Computed values

Compound, Space group, System, Functional, Outward relaxation of surface Ba atoms relative to the slab center [Å]
Ba3MoN3 (10-10) surface, P63/m, terminated by Ba over N, r²SCAN+rVV10, 0.00